Compound, Space group, Method, Result
MnP2S6, C2, r2SCAN+rVV10, shear modulus 17.9 GPa; elastic modulus (E) 43.9 GPa; Poisson's ratio 0.23; crystallographic density D_x 2.73 g/cc; modulus of hydrostatic compression 23.0 GPa; universal elastic anisotropy (A_U) 4.0
Ga2InSn, Cmcm, DFT (r2SCAN), size of the Ga NMR quadrupolar coupling C_Q 9.79 MHz; maximum gallium nuclear quadrupole resonance (NQR) frequency 4.99 MHz; V_zz(Sn) -2.55 ×10²¹ V/m²; EFG asymmetry parameter η at the Sn site 0.64
InKSe2, C2/c, r2SCAN+rVV10, bulk-to-shear modulus ratio 2.78; speed of longitudinal sound waves 2.89 km/s; transverse sound velocity 1.43 km/s; v_m 1.60 km/s; Θ_D 151 K; minimum phonon thermal conductivity 0.32 W m-1 K-1
Sc5Ir4Zn, P4/mmm, DFT (r2SCAN), width of the hyperbolic region 0.00 eV; average imaginary part of the interband relative permittivity (800–2500 nm) 52
SmIr4B4, P42/n, DFT (r2SCAN), average atomic basin volume of samarium from Bader analysis 17.1 Å³; average atomic basin volume of iridium from Bader analysis 17.5 Å³; average atomic basin volume of boron from Bader analysis 7.1 Å³
Fe3NiN, Pm-3m, DFT (r2SCAN), modulus of hydrostatic compression 207 GPa
Au4GeLa2Sn3, P-4m2, DFT (r2SCAN), "5d-projected electron count per La site in the occupied bands 2.1; lanthanum 5d band centre (filled states only, Fermi level at zero) -2.39 eV; 4f-projected electron count per La site in the occupied bands 0.2; lanthanum 4f band centre (filled states only, Fermi level at zero) -1.59 eV; 5d-projected electron count per Au site in the occupied bands 9.6; gold 5d band centre (filled states only, Fermi level at zero) -5.23 eV"
BaFe4O8Sr, Cmc21, r2SCAN+U, elastic stiffness constant C11 108 GPa; elastic stiffness constant C12 46.4 GPa; elastic stiffness constant C13 38.4 GPa; elastic stiffness constant C22 136 GPa; elastic stiffness constant C23 71.4 GPa; elastic stiffness constant C33 135 GPa
I4NaY, P2/m, r2SCAN+rVV10, valence-band density-of-states effective mass 2.8 m_0; N_v at room temperature 1.2e+20 cm^-3; splitting of the top two valence bands 0.00 eV
K3O6PmTm2, C2/m, DFT (r2SCAN), splitting of the top two valence bands 0.00 eV
Br8CsHfRb2, P2/m, r2SCAN+rVV10, CIE L* 33; CIELAB a* 3; CIELAB b* -6; C* value in CIELAB color space 6
B2CaCoRh, I-4m2, DFT (r2SCAN), Ca 3d partial density of states at the Fermi level per eV per Ca atom 0.15; Co 3d partial density of states at the Fermi level per eV per Co atom 0.23; Rh 4d partial density of states at the Fermi level per eV per Rh atom 0.094; B 2p partial density of states at the Fermi level per eV per B atom 0.13
AmTa4O11, P6322, DFT (r2SCAN), formation energy from the elements -3.17 eV/atom
BaC2O6Pb, C2/c, r2SCAN shifted to the HSE06 gap + spin-orbit coupling, absorption threshold for vertical transitions at α = 1 μm⁻¹ 5.36 eV; calculated offset of the absorption onset above the band gap 0.03 eV; absorption threshold for vertical transitions at α = 10 μm⁻¹ 5.54 eV; α_direct at λ = 589 nm 0.00 per μm; ideal solar cell efficiency for a 0.5 μm thick absorber with direct absorption only 0.0 %
R-niobia, -, DFT (r2SCAN), V_zz(Nb) -8.11 ×10²¹ V/m²; EFG asymmetry parameter η at the Nb site 0.24; size of the Nb NMR quadrupolar coupling C_Q 62.8 MHz; maximum niobium nuclear quadrupole resonance (NQR) frequency 10.4 MHz
Y8BSe4S3, R-3m, DFT (r2SCAN), "4d-projected electron count per Y site in the occupied bands 2.1; 2p-projected electron count per B site in the occupied bands 2.7; boron 2p band centre (filled states only, Fermi level at zero) -1.60 eV; 4p-projected electron count per Se site in the occupied bands 4.7; selenium 4p band centre (filled states only, Fermi level at zero) -4.68 eV; 3p-projected electron count per S site in the occupied bands 4.6"
Sc4RuIr2Sn, R-3m, DFT (r2SCAN), shear modulus 56.8 GPa; elastic modulus (E) 150 GPa; Poisson's ratio 0.32; crystallographic density D_x 9.16 g/cc; modulus of hydrostatic compression 139 GPa; universal elastic anisotropy (A_U) 0.53
CuRuY4, C2/c, DFT (r2SCAN), average atomic basin volume of yttrium from Bader analysis 21.3 Å³; average atomic basin volume of ruthenium from Bader analysis 31.6 Å³; average atomic basin volume of copper from Bader analysis 36.1 Å³
Ga3NiSc3Sn2, P-62m, DFT (r2SCAN), "ħω_p (intraband, unscreened) 3.58 eV; minimum unscreened plasma energy over polarizations 3.01 eV; lowest plasmon energy 14.54 eV; solar absorptance of an opaque sample 46 %; luminous transmittance of a 10 nm thick film 23 %; width of the hyperbolic region 0.00 eV"
CaAu6In, Amm2, DFT (r2SCAN), "5d-projected electron count per Au site in the occupied bands 9.8; gold 5d band centre (filled states only, Fermi level at zero) -4.49 eV; 5s-projected electron count per In site in the occupied bands 1.4; indium 5s band centre (filled states only, Fermi level at zero) -5.94 eV; 5p-projected electron count per In site in the occupied bands 2.5; indium 5p band centre (filled states only, Fermi level at zero) -3.75 eV"
LiNiO4Rh, Imma, r2SCAN+U, spin polarization at E_F 100 %
BaCl3In, P21/m, r2SCAN+rVV10 shifted to the HSE06 gap, "index of refraction at 589 nm for light polarized 3° from the c-axis 1.95; RI at 589 nm (along b) 1.97; n (λ = 589 nm, E nearly ⊥ bc) 1.99"
NaLiTeCl6, P-31c, hybrid DFT (HSE06), calculated band-gap energy 3.94 eV
Br3Lu2N, C2/m, r2SCAN + spin-orbit coupling, SOC-induced valence-band spin splitting 0.00 meV; coefficient α of the SOC-induced valence-band spin splitting 0.00 eV Å; conduction-band spin splitting 0.00 meV; spin-splitting parameter α of the conduction band 0.00 eV Å